First-principles data

When K3BaSe2I [P4/mmm] (on the lattice of K3BaSe2Br) is calculated with PET-OMat-S (machine-learned potential) (remark: without LO-TO splitting), the ω_max(Γ) is 156 1/cm.
When MnFeCo2 [P2/m, No. 10] (-1.2% (010) biaxial strain) is calculated with MEAM (force field), the total energy per atom referenced to zero strain is 3.546 meV/atom and the mean biaxial stress (tension positive) is -4.260 GPa.
When CoMnP [Pnma] is calculated with SevenNet-l3i5 (machine-learned potential), the ΔH_f is -0.67 eV atom⁻¹.
When KNbH3 [Pm-3m, No. 221] (-2% (111) biaxial strain) is calculated with PET-OMAD-S (machine-learned potential), the V/N is 12.0 Å^3/atom.
We ran WC on TaN [P63mc, No. 186] (remark: doubtful) and found that its average Fermi velocity is 2.769 10⁵ m/s.
We ran GFN1-xTB (tight binding) on GeSi2N4 [R3m] (-1.2% uniaxial strain along [1-100]) and found that its average electron effective mass is 0.74 m₀.
When Au3CdSn [P3m1, No. 156] is calculated with SevenNet-0 (machine-learned potential), the ΔH_f is -0.15 eV atom⁻¹.
When CsCl-type ErZn is calculated with PBEsol (remark: not the ground state), the Debye temperature Θ_D from the average sound velocity is 232.2 K.
We ran PBE on B4P3N [P-43m, No. 215] and found that its ΔH_f is -0.28 eV atom⁻¹.
We ran PBEsol on MoAg [Cmmm, No. 65] (uniaxial strain ∥ [100]: +1.2%) and found that its maximum first-shell bond length around silver is 3.451 Å and its avg. transverse strain ε_T is -0.583 %.
We ran PBEsol on SiGe2N4 [P21/m, No. 11] (under 4 GPa pressure) and found that its theoretical minimum direct band gap is 3.131 eV.
When Li2BaTa2O7 [I4/mmm, No. 139] (uniaxial strain ∥ [110]: +0.75%) is calculated with PBEsol (remark: doubtful), the harmonic mean of the directional hole effective masses is 1.403 m₀.